Formula  Symmetry  Case  Theory  Remark  Result
copper magnesium chromium sulfide (Cu₂MgCr₄S₈)  No. 166  -  r2SCAN and HSE06  -  static k value 13.0
LaTaON₂  No. 26  -  DFT (r2SCAN)  -  phonon free energy at 50 K 60 meV/atom; phonon free energy at 100 K 58 meV/atom; phonon free energy at 200 K 46 meV/atom; phonon free energy at 298 K 26 meV/atom; phonon free energy at 600 K -72 meV/atom; phonon free energy at 1000 K -258 meV/atom
LiGdP₄O₁₂  No. 15  -  DFT (r2SCAN)  -  Li root mean square displacement (1D RMSD) at 0 K 0.083 Å; Gd root mean square displacement (1D RMSD) at 0 K 0.032 Å; P root mean square displacement (1D RMSD) at 0 K 0.041 Å; O root mean square displacement (1D RMSD) at 0 K 0.059 Å
spinel Tm₂CdS₄  -  at 600 K  DFT (r2SCAN)  -  phononic part of the thermal conductivity 3.2 W/(m K); κ_L (isotopically pure) 3.2 W/(m K); phonon thermal conductivity for a grain size of 100 nm 1.7 W/(m K); phononic thermal diffusivity 1.9 mm²/s; isochoric volumetric heat capacity 1.66 MJ/(m³ K); heat-capacity-weighted phonon–phonon linewidth in per cent of frequency 3.6
CoPt3O8  R-3m  at 300 K  r2SCAN+rVV10  -  v_median of heat carriers along the axis of largest κ 3.0 km/s; κ-weighted median phonon lifetime for transport along the most conductive direction 46 ps
copper niobium oxide (Cu₂Nb₈O₂₁)  No. 12  -  r2SCAN + SOC  The undoped crystal's own electrons and holes change the coefficient by 10 μV/K or more up to 10¹⁸ per cm³ at 600 K and up to 10¹⁹ at 900 K, and the second set's often at heavier doping and lower temperature too. Those values, of which some even have their sign reversed, hang on the gap, and on giving electrons and holes the same relaxation time. r2SCAN usually makes a gap too narrow. HSE06 gives these bands a gap of 2.09 eV; The holes are so heavy that they may hop rather than move in bands, which the calculation assumes  intrinsic electrical conductivity divided by the relaxation time at 600 K 0.00070 ×10¹⁸ per Ω m s; intrinsic electrical conductivity divided by the relaxation time at 900 K 0.022 ×10¹⁸ per Ω m s
α-YSF  -  -  DFT (r2SCAN)  -  phonon free energy at 50 K 43 meV/atom; phonon free energy at 100 K 41 meV/atom; phonon free energy at 200 K 29 meV/atom; phonon free energy at 298 K 7 meV/atom; phonon free energy at 600 K -101 meV/atom; phonon free energy at 1000 K -303 meV/atom
La2ScInO6  P21/c  -  DFT (r2SCAN)  -  mean on-site force constant Φ_ii of La 181 N/m; mean on-site force constant Φ_ii of Sc 262 N/m; mean on-site force constant Φ_ii of In 280 N/m; mean on-site force constant Φ_ii of O 150 N/m
L12 FeNi₃  -  -  DFT (PBEsol)  -  minority-spin electron-phonon coupling constant λ 0.24; transport EPC parameter in the minority spin channel 0.30
ytterbium aluminum sulfide (YbAl₂S₄)  No. 66  -  DFT (r2SCAN)  -  u_rms(Yb) along a at 298 K 0.126 Å; rms displacement of Yb along the b axis at 298 K 0.110 Å; 298 K rms displacement ⟨u_c²⟩^(1/2) of ytterbium atoms 0.104 Å; u_rms(Al) along a at 298 K 0.076 Å; rms displacement of Al along the b axis at 298 K 0.101 Å; 298 K rms displacement ⟨u_c²⟩^(1/2) of aluminum atoms 0.102 Å
magnesium nickel palladium oxide (MgNiPdO₄)  No. 74  -  r2SCAN+U  without LO-TO splitting  highest optical phonon frequency at Γ 642 1/cm
CsPbPO4  Pnma  -  DFT (r2SCAN)  -  largest phonon frequency in the Brillouin zone 1087 1/cm; highest Γ-point LO phonon wavenumber 1087 1/cm; average phonon frequency 367 1/cm; Debye temperature from the mean lattice vibrational frequency 703 K; largest phonon band gap 309 1/cm; zero-point energy 68.2 meV/atom
manganese fluoride (MnF₂)  No. 205  at 300 K  r2SCAN+U  -  cubic anharmonic force as a percentage of the harmonic force at classical thermal displacements 22; percentage contribution of four-phonon processes to the scattering of heat-carrying phonons 12; coherence contribution to lattice thermal conductivity in percent 17
Ba₃Si₆O₁₂N₂  No. 147  -  hybrid DFT (HSE06)  -  electronic dielectric constant 2.88; refractive index (RI) 1.70; optical birefringence 0.000; reflectivity below the band gap 0.067; electronic polarisability 29.2 Å³ per formula unit
ZnGa₄As₄S  No. 160  -  DFT (r2SCAN)  signs depend on the cell's orientation  piezoelectric polarisation per unit strain, e15 -0.12 C/m²; piezoelectric polarisation per unit strain, e22 -0.17 C/m²; piezoelectric polarisation per unit strain, e31 -0.14 C/m²; piezoelectric polarisation per unit strain, e33 0.17 C/m²
BaAl₂SiS₆  No. 1  -  DFT (r2SCAN)  -  constant-volume specific heat capacity at 298 K 0.513 J/g·K